| compound | symmetry | case | functional | remark | spectral width of the emission at T = 0 K (h⁺ capture, initial q = 0) [eV] |
|---|---|---|---|---|---|
| diamond cubic Si | Fd-3m, no. 227 | carbon-nitrogen pair (C_Si–N_i), total spin moment of 0 μB in the +1 charge state and 1 μB in the 0 charge state | HISS | such values missed their lab check | 0.20 |